Calculations on orthorhombic Ta5V [No. 63] with r2SCAN yield an average partial charge on tantalum by Bader partitioning of -0.05 e and an average partial charge on vanadium by Bader partitioning of 0.27 e.
With r2SCAN, we obtain for trigonal Ti3VC2Sb2 [No. 156] an average partial charge on titanium by Bader partitioning of 1.51 e, an average partial charge on vanadium by Bader partitioning of 1.23 e, an average partial charge on carbon by Bader partitioning of -2.02 e and an average partial charge on antimony by Bader partitioning of -0.85 e.
With r2SCAN+rVV10, we obtain for monoclinic silicon(IV) selenide (SiSe2) [No. 14] an average partial charge on silicon by Bader partitioning of 2.22 e and an average partial charge on selenium by Bader partitioning of -1.11 e.
With r2SCAN, we obtain for hexagonal LiCu2Sn [No. 194] an average partial charge on lithium by Bader partitioning of 0.86 e, an average partial charge on copper by Bader partitioning of -0.38 e and an average partial charge on tin by Bader partitioning of -0.11 e.
Calculations on orthorhombic Y4IrTe [No. 62] with r2SCAN yield an average partial charge on yttrium by Bader partitioning of 1.24 e, an average partial charge on iridium by Bader partitioning of -3.19 e and an average partial charge on tellurium by Bader partitioning of -1.78 e.
Calculations on cubic Fr2NaCeI6 [No. 225] with r2SCAN+U yield an average partial charge on francium by Bader partitioning of 0.88 e, an average partial charge on sodium by Bader partitioning of 0.87 e, an average partial charge on cerium by Bader partitioning of 1.86 e and an average partial charge on iodine by Bader partitioning of -0.75 e.
With r2SCAN, we obtain for monoclinic calcium orthosilicate (Ca2SiO4) [No. 15] an average partial charge on calcium by Bader partitioning of 1.60 e, an average partial charge on silicon by Bader partitioning of 3.30 e and an average partial charge on oxygen by Bader partitioning of -1.63 e.
With r2SCAN+rVV10, we obtain for K4ScPa3Te8 [R-3m] an average partial charge on potassium by Bader partitioning of 0.78 e, an average partial charge on scandium by Bader partitioning of 1.68 e, an average partial charge on protactinium by Bader partitioning of 1.73 e and an average partial charge on tellurium by Bader partitioning of -1.25 e.
With r2SCAN+U+rVV10, we obtain for tetragonal dirubidium manganese tetrachloride (Rb2MnCl4) [No. 139] an average partial charge on rubidium by Bader partitioning of 0.87 e, an average partial charge on manganese by Bader partitioning of 1.46 e and an average partial charge on chlorine by Bader partitioning of -0.80 e.
With r2SCAN+rVV10, we obtain for C9H12CuN4O6 [P-1] an average partial charge on copper by Bader partitioning of 1.19 e, an average partial charge on carbon by Bader partitioning of 0.87 e, an average partial charge on oxygen by Bader partitioning of -1.24 e, an average partial charge on nitrogen by Bader partitioning of -1.32 e and an average partial charge on hydrogen by Bader partitioning of 0.31 e.
With r2SCAN, we obtain for orthorhombic Ba3Zn3Ge2 [No. 63] an average partial charge on barium by Bader partitioning of 1.20 e, an average partial charge on zinc by Bader partitioning of -0.38 e and an average partial charge on germanium by Bader partitioning of -1.23 e.
Calculations on Mg2ZrO4 [C2/m] with r2SCAN yield an average partial charge on magnesium by Bader partitioning of 1.75 e, an average partial charge on zirconium by Bader partitioning of 2.68 e and an average partial charge on oxygen by Bader partitioning of -1.54 e.